Simulation summary

According to r2SCAN+rVV10, MgSb (space group Pnma) has a size of the Sb NMR quadrupolar coupling CQ of 514 MHz and a max. NQR freq. (Sb) of 152 MHz.

According to r²SCAN, manganese thiogallate (space group I-42m) has a size of the Ga NMR quadrupolar coupling CQ of 1.94 MHz, a max. NQR freq. (Ga) of 0.973 MHz, a principal EFG component Vzz at the S site of -10.8 ×10²¹ V/m², an EFG asymmetry (S) of 0.61, a size of the S NMR quadrupolar coupling CQ of 18.2 MHz and a max. NQR freq. (S) of 9.65 MHz.

According to r²SCAN, LaMg2Ni2 (space group I4/mmm) has a size of the Mg NMR quadrupolar coupling CQ of 0.730 MHz, a max. NQR freq. (Mg) of 0.219 MHz, a principal EFG component Vzz at the Ni site of -2.71 ×10²¹ V/m², an EFG asymmetry (Ni) of 0.00, a size of the Ni NMR quadrupolar coupling CQ of 10.6 MHz and a max. NQR freq. (Ni) of 5.30 MHz.

According to r²SCAN, RbCaP3O9 (space group P-6c2) has a size of the Ca NMR quadrupolar coupling CQ of 0.837 MHz, a max. NQR freq. (Ca) of 0.179 MHz, a principal EFG component Vzz at the P site of -7.78 ×10²¹ V/m² and an EFG asymmetry (P) of 0.86.

At the r2SCAN+rVV10 level, LaI2Cl (space group Cmcm) shows a size of the I NMR quadrupolar coupling CQ of 126 MHz, a max. NQR freq. (I) of 33.8 MHz, a principal EFG component Vzz at the Cl site of -5.43 ×10²¹ V/m², an EFG asymmetry (Cl) of 0.25, a size of the Cl NMR quadrupolar coupling CQ of 10.7 MHz and a max. NQR freq. (Cl) of 5.42 MHz.

According to r²SCAN, TaNbWMn (space group P4mm) has a size of the Nb NMR quadrupolar coupling CQ of 5.63 MHz, a max. NQR freq. (Nb) of 0.938 MHz, a principal EFG component Vzz at the W site of 8.53 ×10²¹ V/m², an EFG asymmetry (W) of 0.00, a principal EFG component Vzz at the Mn site of -2.07 ×10²¹ V/m² and an EFG asymmetry (Mn) of 0.00.

At the r²SCAN level, CaPd2Ga2 (space group I4/mmm) shows a size of the Ga NMR quadrupolar coupling CQ of 3.89 MHz and a max. NQR freq. (Ga) of 1.95 MHz.

According to r2SCAN+U, K2SrNp2O7 (space group I4/mmm) has a size of the Sr NMR quadrupolar coupling CQ of 4.57 MHz and a max. NQR freq. (Sr) of 0.761 MHz.